First-principles data

Q: What does r2SCAN meta-GGA give for Ru2Sb3P (space group Pm)?
A: The vibrational free energy F_vib at T = 50 K is 35 meV per atom, the vibrational free energy F_vib at T = 100 K is 32 meV per atom, the vibrational free energy F_vib at T = 200 K is 16 meV per atom, the vibrational free energy F_vib at T = 298 K is -11 meV per atom, the vibrational free energy F_vib at T = 600 K is -135 meV per atom and the vibrational free energy F_vib at T = 1000 K is -358 meV per atom.

Task: estimate the r2SCAN meta-GGA result for SrCaSn (space group Pnma).
Answer: vibrational free energy F_vib at T = 50 K 20 meV per atom, vibrational free energy F_vib at T = 100 K 13 meV per atom, vibrational free energy F_vib at T = 200 K -14 meV per atom, vibrational free energy F_vib at T = 298 K -53 meV per atom, vibrational free energy F_vib at T = 600 K -217 meV per atom and vibrational free energy F_vib at T = 1000 K -494 meV per atom

Q: What does r²SCAN+rVV10 give for YTeO3(NO3) (space group Cmce)?
A: The vibrational free energy F_vib at T = 50 K is 83 meV per atom, the vibrational free energy F_vib at T = 100 K is 81 meV per atom, the vibrational free energy F_vib at T = 200 K is 70 meV per atom, the vibrational free energy F_vib at T = 298 K is 52 meV per atom, the vibrational free energy F_vib at T = 600 K is -37 meV per atom and the vibrational free energy F_vib at T = 1000 K is -207 meV per atom.

Task: estimate the r²SCAN+rVV10 result for BiPdTe (space group P213).
Answer: vibrational free energy F_vib at T = 50 K 19 meV per atom, vibrational free energy F_vib at T = 100 K 12 meV per atom, vibrational free energy F_vib at T = 200 K -16 meV per atom, vibrational free energy F_vib at T = 298 K -56 meV per atom, vibrational free energy F_vib at T = 600 K -222 meV per atom and vibrational free energy F_vib at T = 1000 K -502 meV per atom

Q: What does r2SCAN meta-GGA give for cubic Ti₃NiAl₂N (titanium nickel aluminum nitride) (space group Fd-3m)?
A: The vibrational free energy F_vib at T = 50 K is 56 meV per atom, the vibrational free energy F_vib at T = 100 K is 55 meV per atom, the vibrational free energy F_vib at T = 200 K is 47 meV per atom, the vibrational free energy F_vib at T = 298 K is 30 meV per atom, the vibrational free energy F_vib at T = 600 K is -60 meV per atom and the vibrational free energy F_vib at T = 1000 K is -236 meV per atom.

Task: estimate the r²SCAN+U result for AlCrO3 (space group R-3).
Answer: vibrational free energy F_vib at T = 50 K 86 meV per atom, vibrational free energy F_vib at T = 100 K 86 meV per atom, vibrational free energy F_vib at T = 200 K 82 meV per atom, vibrational free energy F_vib at T = 298 K 73 meV per atom, vibrational free energy F_vib at T = 600 K 13 meV per atom and vibrational free energy F_vib at T = 1000 K -120 meV per atom

Task: estimate the r2SCAN meta-GGA result for tetragonal HfZr₂Ni₄Sb₄ (hafnium zirconium nickel antimonide) (space group I-42m).
Answer: vibrational free energy F_vib at T = 50 K 31 meV per atom, vibrational free energy F_vib at T = 100 K 28 meV per atom, vibrational free energy F_vib at T = 200 K 10 meV per atom, vibrational free energy F_vib at T = 298 K -18 meV per atom, vibrational free energy F_vib at T = 600 K -148 meV per atom and vibrational free energy F_vib at T = 1000 K -381 meV per atom

Task: estimate the r²SCAN+U result for rhombohedral TaNbV₂O₆ (tantalum niobium vanadium oxide) (space group R3).
Answer: vibrational free energy F_vib at T = 50 K 65 meV per atom, vibrational free energy F_vib at T = 100 K 64 meV per atom, vibrational free energy F_vib at T = 200 K 56 meV per atom, vibrational free energy F_vib at T = 298 K 40 meV per atom, vibrational free energy F_vib at T = 600 K -44 meV per atom and vibrational free energy F_vib at T = 1000 K -211 meV per atom

Task: estimate the r²SCAN+rVV10 result for monoclinic BiSe₂ (bismuth selenide) (space group C2/m).
Answer: vibrational free energy F_vib at T = 50 K 19 meV per atom, vibrational free energy F_vib at T = 100 K 11 meV per atom, vibrational free energy F_vib at T = 200 K -19 meV per atom, vibrational free energy F_vib at T = 298 K -61 meV per atom, vibrational free energy F_vib at T = 600 K -233 meV per atom and vibrational free energy F_vib at T = 1000 K -521 meV per atom

Q: What does r2SCAN meta-GGA give for triclinic AgGeF₆ (space group P-1)?
A: The vibrational free energy F_vib at T = 50 K is 55 meV per atom, the vibrational free energy F_vib at T = 100 K is 52 meV per atom, the vibrational free energy F_vib at T = 200 K is 39 meV per atom, the vibrational free energy F_vib at T = 298 K is 18 meV per atom, the vibrational free energy F_vib at T = 600 K is -85 meV per atom and the vibrational free energy F_vib at T = 1000 K is -278 meV per atom.

Q: What does r2SCAN meta-GGA give for perovskite LuGaO₃ (space group Pnma)?
A: The vibrational free energy F_vib at T = 50 K is 63 meV per atom, the vibrational free energy F_vib at T = 100 K is 62 meV per atom, the vibrational free energy F_vib at T = 200 K is 52 meV per atom, the vibrational free energy F_vib at T = 298 K is 36 meV per atom, the vibrational free energy F_vib at T = 600 K is -53 meV per atom and the vibrational free energy F_vib at T = 1000 K is -226 meV per atom.

Q: What does r²SCAN+rVV10 give for orthorhombic Rb₂P₂S₆ (space group Immm)?
A: The vibrational free energy F_vib at T = 50 K is 42 meV per atom, the vibrational free energy F_vib at T = 100 K is 37 meV per atom, the vibrational free energy F_vib at T = 200 K is 17 meV per atom, the vibrational free energy F_vib at T = 298 K is -13 meV per atom, the vibrational free energy F_vib at T = 600 K is -144 meV per atom and the vibrational free energy F_vib at T = 1000 K is -376 meV per atom.

Q: What does r²SCAN+rVV10 give for tetragonal Cs₂YbCl₄ (cesium ytterbium chloride) (space group I4/mmm)?
A: The vibrational free energy F_vib at T = 50 K is 17 meV per atom, the vibrational free energy F_vib at T = 100 K is 8 meV per atom, the vibrational free energy F_vib at T = 200 K is -25 meV per atom, the vibrational free energy F_vib at T = 298 K is -69 meV per atom, the vibrational free energy F_vib at T = 600 K is -249 meV per atom and the vibrational free energy F_vib at T = 1000 K is -547 meV per atom.

Task: estimate the r2SCAN meta-GGA result for monoclinic Li₅TcO₆ (lithium technetium oxide) (space group C2/m).
Answer: vibrational free energy F_vib at T = 50 K 73 meV per atom, vibrational free energy F_vib at T = 100 K 72 meV per atom, vibrational free energy F_vib at T = 200 K 67 meV per atom, vibrational free energy F_vib at T = 298 K 55 meV per atom, vibrational free energy F_vib at T = 600 K -18 meV per atom and vibrational free energy F_vib at T = 1000 K -169 meV per atom

Task: estimate the r2SCAN meta-GGA result for orthorhombic CuHgSeCl (space group Pbam).
Answer: vibrational free energy F_vib at T = 50 K 21 meV per atom, vibrational free energy F_vib at T = 100 K 13 meV per atom, vibrational free energy F_vib at T = 200 K -17 meV per atom, vibrational free energy F_vib at T = 298 K -58 meV per atom, vibrational free energy F_vib at T = 600 K -227 meV per atom and vibrational free energy F_vib at T = 1000 K -511 meV per atom

Q: What does r2SCAN meta-GGA give for cubic Mn-Pt compound MnPt₇ (space group Fm-3m)?
A: The vibrational free energy F_vib at T = 50 K is 23 meV per atom, the vibrational free energy F_vib at T = 100 K is 17 meV per atom, the vibrational free energy F_vib at T = 200 K is -7 meV per atom, the vibrational free energy F_vib at T = 298 K is -43 meV per atom, the vibrational free energy F_vib at T = 600 K is -196 meV per atom and the vibrational free energy F_vib at T = 1000 K is -460 meV per atom.